Relaxed structures from a DFT study of these cases:
- an O vacancy with added N near the interface of monoclinic HfO2(001) on amorphous SiO2
- an O vacancy near the interface of monoclinic HfO2(001) on amorphous SiO2

They can include metastable forms and reference structures, such as a clean host or a free molecule. Learned potentials proposed many of the starting structures, and made any amorphous part.

A periodic cell (Hf50NO177Si39, charge -3), relaxed in r2SCAN:
267
Lattice="11.4649 0 0 0.1224 11.5557 0 0 0 26.6217" pbc="T T T"
O 10.551 1.809 0.14
O 0.519 4.146 0.121
O 2.859 8.658 0.099
O 7.916 8.827 0.12
O 3.462 11.318 0.122
O 1.174 6.752 0.197
O 6.066 4.201 0.31
O 2.708 2.276 0.459
O 0.556 9.318 0.517
O 7.412 0.273 0.574
O 9.582 5.303 0.571
Hf 5.668 11.416 0.713
O 5.389 7.024 0.837
Hf 3.462 6.781 1.013
Hf 9.973 9.022 1.002
Hf 7.684 4.488 1.254
Hf 9.13 0.777 1.384
Hf 0.794 2.237 1.443
Hf 4.672 3.178 1.398
Hf 0.086 5.594 1.607
Hf 2.396 10.1 1.585
Hf 6.794 7.985 1.709
O 1.165 0.279 1.771
O 8.177 2.669 1.766
O 3.572 4.881 1.766
O 5.864 9.744 1.918
O 10.615 7.383 2.023
O 5.422 1.445 2.361
O 10.097 10.662 2.397
O 7.712 6.156 2.492
O 0.89 3.934 2.602
O 3.312 8.374 2.578
O 10.479 1.75 2.68
O 8.586 8.656 2.745
O 6.239 4.019 2.841
O 1.718 6.347 2.793
O 3.851 10.968 2.812
O 3.45 2.824 3.227
O 8.06 0.516 3.257
O 10.307 5.136 3.269
O 1.245 9.751 3.283
O 5.885 7.588 3.539
Hf 0.233 0.154 3.624
Hf 7.144 2.28 3.672
Hf 2.584 4.639 3.716
Hf 9.493 6.957 3.732
Hf 4.841 9.362 3.779
Hf 3.953 1.053 4.066
Hf 10.92 3.257 4.117
Hf 1.762 7.985 4.127
Hf 8.681 10.31 4.095
Hf 6.309 5.68 4.194
O 8.836 3.008 4.512
O 4.311 5.392 4.492
O 6.661 10.018 4.49
O 2.01 0.61 4.595
O 11.226 7.577 4.58
O 5.856 1.318 5.043
O 8.211 5.926 5.144
O 10.536 10.581 5.068
O 1.365 3.613 5.159
O 3.635 8.253 5.172
O 11.164 1.484 5.38
O 6.59 3.788 5.405
O 2.041 6.08 5.42
O 8.946 8.383 5.402
O 4.402 10.709 5.404
O 3.606 2.074 5.925
O 1.36 9.015 5.947
O 8.275 11.322 5.931
O 10.513 4.351 5.967
O 5.944 6.585 6.082
Hf 1.614 1.722 6.314
Hf 8.505 4.027 6.324
Hf 10.847 8.636 6.347
Hf 6.299 10.942 6.323
Hf 3.911 6.35 6.38
Hf 9.916 0.399 6.709
Hf 5.33 2.736 6.726
Hf 0.761 5.043 6.781
Hf 7.699 7.332 6.803
Hf 3.106 9.661 6.769
O 6.715 9.106 7.129
O 8.976 2.223 7.157
O 4.353 4.516 7.156
O 11.309 6.853 7.239
O 2.262 11.499 7.231
O 6.204 1.039 7.673
O 10.899 10.276 7.676
O 1.65 3.352 7.756
O 8.586 5.633 7.788
O 3.993 7.964 7.761
O 0.112 1.269 7.976
O 7.016 3.606 8.006
O 2.45 5.928 8.047
O 4.792 10.491 7.995
O 9.348 8.188 8.05
O 8.808 0.059 8.523
O 1.988 9.276 8.531
O 4.232 2.376 8.563
O 11.159 4.7 8.649
O 6.675 7.013 8.703
Hf 7.899 1.852 8.91
Hf 1.094 11.099 8.94
Hf 3.308 4.188 8.973
Hf 5.646 8.775 8.982
Hf 10.241 6.506 9.069
Hf 4.67 0.559 9.325
Hf 0.16 2.871 9.391
Hf 7.118 5.179 9.431
Hf 9.36 9.824 9.369
Hf 2.503 7.55 9.458
O 7.368 9.515 9.743
O 5.105 4.869 9.832
O 9.632 2.418 9.89
O 0.539 7.106 9.938
O 2.718 0.025 9.957
O 6.545 0.808 10.247
O 11.241 10.1 10.226
O 2.024 3.12 10.339
O 4.414 7.64 10.338
O 8.974 5.364 10.428
O 7.333 3.265 10.549
O 0.454 0.979 10.551
O 2.809 5.56 10.609
O 5.087 10.159 10.597
O 9.691 7.897 10.734
O 4.292 1.573 11.1
O 8.95 10.941 11.135
O 2.102 8.938 11.159
O 11.25 3.856 11.282
O 6.731 6.114 11.519
Hf 2.307 1.204 11.634
Hf 9.204 3.604 11.606
Hf 4.725 5.928 11.568
Hf 7.03 10.422 11.63
Hf 0.128 8.253 11.717
Hf 6.107 2.157 11.818
Hf 10.729 11.512 11.847
Hf 1.551 4.594 12.021
Hf 3.752 9.633 12.072
O 5.026 3.881 12.411
Hf 8.445 7.013 12.355
O 7.578 8.736 12.384
O 1.495 6.874 12.547
O 10.97 9.808 12.723
O 7.225 0.644 12.819
O 9.646 1.632 12.816
O 2.538 2.943 12.86
O 0.724 0.64 13.037
O 4.001 7.789 12.988
O 7.61 3.047 13.067
O 9.364 4.907 13.128
O 10.517 7.039 13.146
O 5.514 10.461 13.088
N 3.161 11.377 13.105
O 3.347 5.419 13.206
Si 4.027 3.159 13.501
O 4.801 1.693 13.573
Si 8.233 1.655 13.626
Si 2.757 6.888 13.56
O 0.507 4.786 13.681
Si 10.607 5.574 13.945
O 1.775 9.531 14.148
Si 4.758 11.5 14.126
Si 1.393 11.194 14.217
O 8.172 6.986 14.37
O 3.927 3.647 14.999
O 11.285 10.969 14.997
O 2.348 7.22 15.1
O 8.15 1.527 15.239
O 5.829 0.385 15.265
O 4.18 10.445 15.318
Si 1.617 8.618 15.499
O 9.067 9.266 15.454
O 1.954 0.301 15.573
O 10.426 5.407 15.558
Si 8.339 7.812 15.722
O 11.506 8.479 15.789
Si 10.553 9.819 15.846
Si 6.755 1.337 16.112
O 6.051 2.792 16.386
Si 4.616 3.534 16.433
O 6.876 7.967 16.392
Si 3.059 10.836 16.381
O 2.29 9.433 16.744
O 4.777 5.075 16.868
O 9.142 7.067 16.963
Si 10.294 5.946 17.069
O 3.536 2.752 17.34
O 10.426 10.328 17.384
O 7.092 0.739 17.59
O 0.221 6.597 17.584
O 4.621 7.647 17.594
O 3.434 0.076 17.698
Si 6.105 8.309 17.745
O 6.197 9.899 17.901
Si 4.223 6.114 17.959
O 10.001 4.796 18.232
O 2.648 5.964 18.183
Si 3.099 1.546 18.303
O 1.519 1.632 18.623
Si 7.009 11.078 18.642
Si 1.233 6.382 18.81
Si 10.111 10.569 18.929
O 6.676 7.69 19.155
O 8.496 10.649 19.167
O 4.981 5.685 19.318
O 10.724 0.373 19.403
O 4.002 1.726 19.623
Si 10.703 4.407 19.673
O 1.384 7.724 19.673
Si 0.389 1.46 19.773
O 0.645 5.21 19.756
O 10.764 9.374 19.828
O 11.038 2.846 19.87
O 6.034 11.426 19.89
Si 6.164 6.465 20.078
O 7.407 5.486 20.345
O 1.81 10.162 20.417
Si 0.727 8.946 20.476
Si 4.84 0.808 20.649
O 9.792 4.814 20.953
O 1.181 1.034 21.148
O 3.682 0.011 21.503
O 5.803 1.767 21.503
O 5.494 6.873 21.509
Si 8.33 5.017 21.588
Si 2.194 11.272 21.552
O 5.202 4.243 21.975
O 0.518 8.539 22.033
O 7.719 3.609 22.169
Si 6.205 3.037 22.392
Si 5.022 5.742 22.582
O 8.306 6.194 22.722
O 1.718 10.638 22.982
O 3.533 5.888 23.121
Si 0.728 9.383 23.407
O 6.009 2.499 23.907
O 6 5.83 23.863
O 10.754 9.872 23.922
Si 7.387 6.612 24.022
O 7.106 8.175 24.259
O 10.089 0.749 24.375
O 1.654 4.821 24.392
O 11.391 2.933 24.484
O 8.256 10.414 24.498
O 3.515 1.396 24.593
Si 3.19 5.224 24.584
O 1.315 8.455 24.59
O 10.622 5.408 24.784
Si 9.778 10.802 24.809
Si 4.751 2.433 24.915
O 4.064 3.885 24.873
Si 0.332 4.356 25.14
Si 11.158 1.558 25.268
O 8.103 6.02 25.343
Si 7.252 9.422 25.32
O 1.131 0.806 25.533
O 3.49 6.237 25.741
O 5.907 10.183 25.722
Si 9.653 6.19 25.813
Si 2.699 1.036 25.97
O 10.124 7.699 26.003
Si 1.36 8.24 26.2
O 5.193 1.859 26.376
O 9.948 10.754 26.418

A periodic cell (Hf50NO177Si39, charge -2, net moment 1 μB), relaxed in r2SCAN:
267
Lattice="11.4649 0 0 0.1224 11.5557 0 0 0 26.6217" pbc="T T T"
O 0.557 4.146 0.117
O 2.892 8.659 0.116
O 7.951 8.836 0.117
O 3.484 11.322 0.116
O 10.56 1.839 0.152
O 1.186 6.765 0.207
O 6.136 4.188 0.297
O 2.759 2.289 0.457
O 0.596 9.342 0.529
O 7.468 0.297 0.602
O 9.647 5.329 0.572
Hf 5.715 11.43 0.689
O 5.432 7.025 0.853
Hf 3.506 6.795 1.033
Hf 10.009 9.046 1.003
Hf 7.741 4.523 1.247
Hf 9.166 0.816 1.414
Hf 0.84 2.268 1.358
Hf 4.726 3.197 1.376
Hf 0.134 5.616 1.613
Hf 2.433 10.119 1.585
Hf 6.831 8.015 1.705
O 1.209 0.31 1.796
O 8.281 2.72 1.795
O 3.61 4.886 1.759
O 5.887 9.769 1.906
O 10.657 7.402 2.026
O 5.477 1.475 2.353
O 10.145 10.704 2.412
O 7.761 6.191 2.483
O 0.915 3.9 2.6
O 3.338 8.402 2.595
O 10.656 1.769 2.743
O 8.629 8.698 2.737
O 6.293 4.053 2.825
O 1.758 6.35 2.792
O 3.881 10.996 2.813
O 3.501 2.85 3.213
O 8.128 0.578 3.271
O 10.347 5.165 3.275
O 1.265 9.766 3.286
O 5.939 7.635 3.542
Hf 0.271 0.103 3.658
Hf 7.181 2.33 3.681
Hf 2.638 4.656 3.71
Hf 9.532 7.011 3.738
Hf 4.883 9.401 3.78
Hf 3.999 1.086 4.052
Hf 1.811 7.995 4.145
Hf 8.719 10.35 4.105
Hf 10.916 3.353 4.162
Hf 6.355 5.722 4.185
O 2.017 0.696 4.546
O 8.881 3.055 4.526
O 4.353 5.442 4.461
O 6.701 10.084 4.473
O 11.271 7.608 4.585
O 5.897 1.362 5.035
O 1.368 3.659 5.128
O 8.259 5.975 5.136
O 10.592 10.614 5.069
O 3.683 8.298 5.173
O 11.22 1.524 5.388
O 6.636 3.83 5.388
O 2.089 6.118 5.407
O 8.996 8.442 5.383
O 4.436 10.762 5.394
O 3.638 2.115 5.894
O 1.412 9.063 5.942
O 8.33 11.379 5.921
O 10.537 4.418 5.963
O 5.991 6.63 6.063
Hf 1.659 1.767 6.336
Hf 6.341 11.018 6.314
Hf 8.526 4.079 6.353
Hf 3.961 6.403 6.37
Hf 10.896 8.685 6.359
Hf 9.956 0.456 6.743
Hf 5.358 2.788 6.718
Hf 0.806 5.089 6.785
Hf 7.744 7.39 6.791
Hf 3.159 9.709 6.778
O 4.381 4.561 7.104
O 6.781 9.185 7.103
O 2.203 0.005 7.245
O 9.046 2.292 7.183
O 11.37 6.901 7.236
O 6.252 1.101 7.663
O 1.688 3.396 7.716
O 10.946 10.329 7.678
O 8.626 5.69 7.78
O 4.045 8.012 7.751
O 0.169 1.297 8.028
O 7.053 3.662 7.988
O 2.486 5.977 8.023
O 9.405 8.24 8.024
O 4.847 10.561 7.984
O 8.825 0.108 8.507
O 4.268 2.441 8.526
O 2.038 9.339 8.527
O 11.193 4.732 8.636
O 6.719 7.098 8.651
Hf 7.928 1.916 8.941
Hf 5.74 8.873 8.949
Hf 3.363 4.261 8.96
Hf 1.203 11.169 9.005
Hf 10.293 6.558 9.061
Hf 4.744 0.643 9.343
Hf 0.21 2.914 9.415
Hf 7.16 5.261 9.414
Hf 2.534 7.597 9.433
Hf 9.441 9.886 9.36
O 5.14 5.03 9.741
O 7.47 9.521 9.764
O 9.673 2.393 9.945
O 0.594 7.145 9.918
O 2.831 0.004 10.048
O 11.316 10.17 10.223
O 6.587 0.928 10.254
O 2.046 3.288 10.277
O 4.449 7.861 10.339
O 9.027 5.428 10.426
O 7.362 3.393 10.534
O 2.886 5.686 10.59
O 5.263 10.289 10.578
O 0.619 1.044 10.657
O 9.784 7.941 10.69
O 4.311 1.753 11.036
O 9.03 11.035 11.1
O 2.12 8.953 11.158
O 11.257 3.888 11.266
O 6.774 6.296 11.412
Hf 4.773 6.054 11.531
Hf 9.213 3.657 11.583
Hf 0.157 8.302 11.716
Hf 7.144 10.433 11.657
Hf 10.685 0.03 11.844
Hf 2.521 1.149 11.832
Hf 6.073 2.293 11.882
Hf 1.566 4.629 11.948
Hf 3.891 9.544 11.884
O 5.123 4.177 12.306
Hf 8.509 7.034 12.335
O 7.911 8.847 12.42
O 1.496 6.867 12.502
O 11.007 9.873 12.731
O 7.154 0.636 12.816
O 2.615 3.039 12.812
O 9.684 1.523 12.925
O 3.988 7.718 12.939
O 7.723 3.034 13.033
N 3.582 11.301 12.985
O 9.399 4.953 13.096
O 0.836 0.514 13.187
O 3.325 5.38 13.189
O 10.546 7.082 13.169
O 5.662 9.95 13.193
O 4.939 2.17 13.543
Si 4.072 3.555 13.479
Si 2.731 6.858 13.535
Si 8.219 1.6 13.616
O 0.538 4.792 13.643
Si 10.65 5.587 13.923
O 1.597 9.552 14.239
Si 4.804 10.942 14.171
O 8.05 6.903 14.313
Si 0.962 11.079 14.459
O 3.958 3.959 15.033
O 5.654 0.275 15.132
O 2.267 7.188 15.053
O 8.001 1.44 15.211
O 10.945 10.919 15.157
O 4.09 10.1 15.398
O 10.446 5.399 15.528
Si 1.47 8.524 15.511
O 8.857 9.143 15.523
O 1.824 0.11 15.628
Si 8.156 7.661 15.704
O 11.346 8.378 15.746
Si 6.594 1.204 16.03
Si 10.327 9.643 15.955
O 5.878 2.616 16.378
Si 4.49 3.44 16.443
O 6.69 7.804 16.359
Si 2.95 10.633 16.402
O 2.117 9.278 16.804
O 8.969 6.905 16.926
Si 10.198 5.871 17.044
O 3.309 2.544 17.102
O 4.739 4.813 17.245
O 6.961 0.539 17.467
O 10.294 10.058 17.505
O 11.522 6.602 17.634
O 4.487 7.489 17.604
Si 5.96 8.17 17.73
O 3.48 11.471 17.676
O 6.051 9.759 17.892
Si 4.081 5.995 18.104
Si 2.956 1.413 18.184
O 9.926 4.681 18.161
O 2.489 5.878 18.167
O 1.383 1.449 18.548
Si 6.867 10.958 18.598
Si 1.097 6.324 18.826
Si 9.957 10.438 19.018
O 6.578 7.59 19.133
O 8.338 10.547 19.188
O 10.575 0.269 19.388
O 3.885 1.706 19.473
Si 10.603 4.308 19.615
O 4.719 5.776 19.568
Si 0.261 1.35 19.717
O 0.532 5.121 19.739
O 1.262 7.65 19.712
O 10.934 2.746 19.792
O 5.903 11.405 19.819
O 10.619 9.298 19.979
Si 6.061 6.45 20.15
O 7.28 5.418 20.339
O 1.697 10.097 20.41
Si 4.713 0.819 20.541
Si 0.627 8.874 20.528
O 9.69 4.733 20.882
O 1.051 0.974 21.104
O 3.571 0.024 21.412
O 5.65 1.808 21.39
Si 8.248 4.946 21.547
Si 2.099 11.238 21.506
O 5.566 6.917 21.633
O 5.179 4.274 22.03
O 7.665 3.525 22.116
O 0.5 8.474 22.094
Si 6.137 3.004 22.336
Si 5.043 5.767 22.659
O 8.272 6.106 22.705
O 1.687 10.628 22.967
O 3.55 5.928 23.178
Si 0.731 9.364 23.428
O 5.982 2.413 23.837
O 6.008 5.82 23.954
Si 7.412 6.583 24.024
O 10.769 9.86 23.967
O 7.162 8.159 24.251
O 10.105 0.752 24.379
O 1.702 4.761 24.394
O 11.356 2.959 24.485
O 8.278 10.425 24.506
O 3.51 1.397 24.585
Si 3.221 5.21 24.611
O 1.353 8.462 24.612
O 10.692 5.463 24.787
Si 9.796 10.808 24.827
Si 4.767 2.411 24.889
O 4.117 3.881 24.89
Si 0.358 4.366 25.132
Si 11.152 1.581 25.267
O 8.163 6.023 25.346
Si 7.287 9.409 25.307
O 1.136 0.868 25.589
O 5.949 10.184 25.722
O 3.495 6.21 25.786
Si 9.707 6.222 25.814
Si 2.727 1.044 25.971
O 10.161 7.735 26.013
Si 1.391 8.252 26.216
O 5.225 1.847 26.352
O 9.971 10.782 26.438

A periodic cell (Hf50NO177Si39, charge -2, net moment 1 μB), relaxed in r2SCAN:
267
Lattice="11.4649 0 0 0.1224 11.5557 0 0 0 26.6217" pbc="T T T"
O 10.549 1.81 0.139
O 0.536 4.125 0.11
O 2.881 8.643 0.104
O 7.936 8.821 0.116
O 3.476 11.307 0.111
O 1.185 6.74 0.208
O 6.124 4.179 0.302
O 2.753 2.273 0.455
O 0.582 9.313 0.522
O 7.455 0.266 0.611
O 9.62 5.305 0.561
Hf 5.697 11.412 0.704
O 5.426 7.012 0.824
Hf 3.503 6.776 1.006
Hf 9.995 9.02 0.996
Hf 0.827 2.243 1.344
Hf 7.731 4.495 1.253
Hf 9.155 0.79 1.408
Hf 4.715 3.181 1.383
Hf 0.119 5.59 1.607
Hf 2.419 10.097 1.575
Hf 6.82 7.987 1.702
O 1.19 0.282 1.781
O 8.264 2.688 1.793
O 3.599 4.876 1.756
O 5.877 9.739 1.908
O 10.637 7.373 2.021
O 5.465 1.451 2.359
O 10.131 10.676 2.404
O 7.745 6.163 2.486
O 0.901 3.871 2.594
O 3.321 8.37 2.584
O 10.643 1.745 2.731
O 8.614 8.669 2.737
O 6.278 4.024 2.831
O 1.728 6.317 2.803
O 3.872 10.97 2.798
O 3.493 2.831 3.21
O 8.12 0.549 3.278
O 10.326 5.135 3.266
O 1.257 9.739 3.282
O 5.912 7.596 3.532
Hf 0.252 0.074 3.643
Hf 7.167 2.299 3.684
Hf 2.62 4.63 3.71
Hf 9.511 6.979 3.734
Hf 4.862 9.367 3.773
Hf 3.988 1.06 4.046
Hf 1.793 7.963 4.139
Hf 8.7 10.317 4.101
Hf 10.898 3.327 4.155
Hf 6.333 5.691 4.191
O 2 0.691 4.513
O 8.866 3.036 4.517
O 4.335 5.397 4.479
O 6.683 10.04 4.473
O 11.251 7.571 4.579
O 5.884 1.327 5.035
O 1.351 3.63 5.127
O 8.24 5.94 5.139
O 10.575 10.581 5.056
O 3.667 8.259 5.171
O 11.198 1.491 5.362
O 6.621 3.798 5.395
O 2.075 6.085 5.42
O 8.976 8.4 5.388
O 4.413 10.729 5.38
O 3.622 2.086 5.891
O 1.389 9.011 5.935
O 8.31 11.325 5.929
O 10.525 4.382 5.968
O 5.973 6.596 6.07
Hf 1.636 1.738 6.315
Hf 6.318 10.964 6.314
Hf 8.51 4.054 6.352
Hf 3.942 6.363 6.387
Hf 10.878 8.638 6.354
Hf 9.943 0.418 6.719
Hf 5.344 2.752 6.718
Hf 0.794 5.061 6.794
Hf 7.726 7.349 6.803
Hf 3.138 9.665 6.767
O 4.388 4.537 7.141
O 6.748 9.129 7.111
O 9.016 2.248 7.153
O 11.347 6.865 7.242
O 2.255 11.494 7.165
O 6.237 1.059 7.658
O 1.676 3.362 7.726
O 10.923 10.288 7.661
O 8.611 5.652 7.787
O 4.028 7.972 7.766
O 0.143 1.28 7.984
O 7.042 3.625 8.001
O 2.477 5.936 8.049
O 9.382 8.198 8.034
O 4.821 10.518 7.962
O 8.836 0.078 8.508
O 4.252 2.402 8.512
O 2.022 9.294 8.518
O 11.186 4.709 8.645
O 6.697 7.036 8.685
Hf 7.937 1.876 8.916
Hf 1.144 11.119 8.941
Hf 3.347 4.212 8.98
Hf 5.693 8.811 8.967
Hf 10.273 6.524 9.078
Hf 4.723 0.6 9.308
Hf 0.202 2.888 9.402
Hf 7.137 5.21 9.443
Hf 9.402 9.84 9.358
Hf 2.533 7.573 9.472
O 7.424 9.513 9.737
O 5.127 4.898 9.84
O 2.775 0.081 9.88
O 9.672 2.405 9.906
O 0.573 7.124 9.931
O 6.592 0.853 10.237
O 11.282 10.124 10.214
O 2.047 3.199 10.307
O 9.004 5.392 10.43
O 4.456 7.72 10.365
O 7.373 3.304 10.538
O 5.181 10.231 10.548
O 0.53 0.988 10.582
O 2.858 5.614 10.624
O 9.739 7.915 10.713
O 4.331 1.703 11.027
O 2.13 8.953 11.141
O 8.992 10.983 11.105
O 11.275 3.866 11.28
O 6.749 6.141 11.496
Hf 9.236 3.616 11.608
Hf 4.739 5.954 11.605
Hf 7.091 10.435 11.635
Hf 2.41 1.155 11.669
Hf 0.144 8.295 11.71
Hf 10.638 0.006 11.822
Hf 6.134 2.204 11.804
Hf 1.586 4.602 12.009
Hf 3.862 9.594 11.974
O 5.053 3.934 12.444
Hf 8.471 7.005 12.352
O 7.69 8.757 12.371
O 1.492 6.91 12.531
O 10.971 9.858 12.717
O 7.24 0.671 12.799
O 9.667 1.645 12.831
O 2.571 2.938 12.838
N 3.406 11.357 12.843
O 4.014 7.773 12.997
O 0.723 0.597 13.145
O 7.641 3.073 13.056
O 9.406 4.922 13.111
O 5.624 10.337 13.133
O 3.322 5.432 13.23
O 10.52 7.076 13.174
Si 4.05 3.171 13.506
O 4.847 1.715 13.555
Si 8.241 1.676 13.631
Si 2.74 6.913 13.558
O 0.54 4.811 13.668
Si 10.639 5.591 13.939
Si 4.811 11.474 14.042
O 1.578 9.709 14.247
O 8.079 6.899 14.342
Si 0.889 11.213 14.452
O 3.904 3.631 15.008
O 2.283 7.324 15.065
O 10.854 10.992 15.099
O 5.881 0.312 15.206
O 8.127 1.567 15.241
O 4.022 10.628 15.248
O 10.444 5.4 15.545
Si 1.529 8.686 15.521
O 8.889 9.137 15.537
O 1.651 0.319 15.659
Si 8.189 7.662 15.733
O 11.419 8.51 15.834
Si 10.327 9.72 15.965
Si 6.73 1.295 16.098
Si 2.918 10.924 16.346
O 5.967 2.716 16.414
O 6.722 7.806 16.386
Si 4.568 3.527 16.457
O 2.249 9.477 16.752
O 4.751 5.069 16.89
O 9.005 6.913 16.959
Si 10.232 5.875 17.067
O 3.443 2.816 17.371
O 10.267 10.204 17.495
O 3.353 0.152 17.644
O 7.089 0.679 17.565
O 0.106 6.603 17.62
O 4.516 7.643 17.643
Si 6.023 8.257 17.749
O 6.207 9.842 17.859
Si 4.144 6.095 17.975
O 2.561 5.942 18.14
O 9.977 4.696 18.203
Si 3.017 1.59 18.313
O 1.44 1.644 18.646
Si 6.957 11.042 18.635
Si 1.16 6.353 18.805
Si 10.016 10.525 19.038
O 6.611 7.65 19.155
O 8.408 10.643 19.277
O 10.673 0.33 19.421
O 4.877 5.674 19.352
O 3.924 1.738 19.633
Si 10.661 4.357 19.664
O 0.608 5.15 19.734
O 1.314 7.688 19.682
Si 0.324 1.429 19.802
O 5.92 11.4 19.827
O 10.957 2.8 19.928
O 10.69 9.347 19.94
Si 6.1 6.429 20.079
O 7.34 5.44 20.327
O 1.762 10.123 20.434
Si 0.683 8.904 20.512
Si 4.776 0.799 20.628
O 9.752 4.828 20.921
O 1.127 0.995 21.167
O 5.773 1.738 21.472
O 5.482 6.851 21.529
O 3.759 11.553 21.499
Si 8.29 4.994 21.558
Si 2.155 11.241 21.556
O 5.193 4.218 21.993
O 7.71 3.573 22.139
O 0.524 8.482 22.07
Si 6.198 3 22.364
Si 5.023 5.717 22.597
O 8.276 6.167 22.7
O 1.705 10.613 23
O 3.535 5.863 23.137
Si 0.735 9.347 23.424
O 6.025 2.456 23.883
O 5.997 5.814 23.884
Si 7.388 6.593 24.013
O 10.765 9.834 23.954
O 7.113 8.159 24.258
O 10.107 0.724 24.367
O 1.686 4.753 24.395
O 11.348 2.938 24.474
O 8.271 10.404 24.502
O 3.533 1.387 24.584
Si 3.211 5.192 24.594
O 1.337 8.426 24.604
O 10.667 5.436 24.779
Si 9.793 10.782 24.817
Si 4.782 2.411 24.903
O 4.106 3.869 24.901
Si 0.341 4.347 25.124
Si 11.148 1.56 25.255
O 8.134 6.017 25.33
Si 7.269 9.405 25.312
O 1.14 0.859 25.576
O 3.49 6.214 25.749
O 5.935 10.185 25.726
Si 9.68 6.199 25.802
Si 2.732 1.032 25.961
O 10.145 7.707 26.007
Si 1.38 8.225 26.209
O 5.224 1.836 26.367
O 9.965 10.755 26.429
